At the r2SCAN meta-GGA level, CuGeNd3S7 (P63, No. 173) (at 300 K) shows a frequency below which heat is carried in 100 nm grains (50%) of 45 cm-1 and a frequency below which heat is carried in 100 nm grains (90%) of 103 cm-1. At the r2SCAN meta-GGA level, Br3Gd5O10Se2 (C2/m, No. 12) (at 300 K) shows a frequency below which heat is carried in 100 nm grains (50%) of 58 cm-1 and a frequency below which heat is carried in 100 nm grains (90%) of 463 cm-1. According to r2SCAN meta-GGA, AsFeNTh (P4/nmm, No. 129) (at 600 K) has a frequency below which heat is carried in 100 nm grains (50%) of 80 cm-1 and a frequency below which heat is carried in 100 nm grains (90%) of 445 cm-1. According to r²SCAN+rVV10, Ba2Bi2O2Te3 (C2/m, No. 12) (at 600 K) has a frequency below which heat is carried in 100 nm grains (50%) of 40 cm-1 and a frequency below which heat is carried in 100 nm grains (90%) of 275 cm-1. According to r2SCAN meta-GGA, barium zincate (Pnma, No. 62) (at 300 K) has a frequency below which heat is carried in 100 nm grains (50%) of 65 cm-1 and a frequency below which heat is carried in 100 nm grains (90%) of 136 cm-1. According to r²SCAN+rVV10, AgInSe4Si (I-4, No. 82) (at 300 K) has a frequency below which heat is carried in 100 nm grains (50%) of 29 cm-1 and a frequency below which heat is carried in 100 nm grains (90%) of 70 cm-1. At the r2SCAN meta-GGA level, INd3S8Si2 (C2/c, No. 15) (at 600 K) shows a frequency below which heat is carried in 100 nm grains (50%) of 38 cm-1 and a frequency below which heat is carried in 100 nm grains (90%) of 172 cm-1. At the r²SCAN+U level, SrMo2O2(P2O7)2 (P21/c) (at 600 K) shows a frequency below which heat is carried in 100 nm grains (50%) of 59 cm-1 and a frequency below which heat is carried in 100 nm grains (90%) of 331 cm-1. At the r2SCAN meta-GGA level, Al12CaO27Si4 (P-3, No. 147) (at 600 K) shows a frequency below which heat is carried in 100 nm grains (50%) of 147 cm-1 and a frequency below which heat is carried in 100 nm grains (90%) of 419 cm-1. At the r²SCAN+rVV10 level, BiGa2Se4 (P4/nnc) (at 600 K) shows a frequency below which heat is carried in 100 nm grains (50%) of 36 cm-1 and a frequency below which heat is carried in 100 nm grains (90%) of 146 cm-1. According to r2SCAN meta-GGA, Gd2O5Ti (P21/c, No. 14) (at 300 K) has a frequency below which heat is carried in 100 nm grains (50%) of 56 cm-1 and a frequency below which heat is carried in 100 nm grains (90%) of 257 cm-1. According to r²SCAN+rVV10, ClGaS (Pmn21, No. 31) (at 300 K) has a frequency below which heat is carried in 100 nm grains (50%) of 69 cm-1 and a frequency below which heat is carried in 100 nm grains (90%) of 159 cm-1.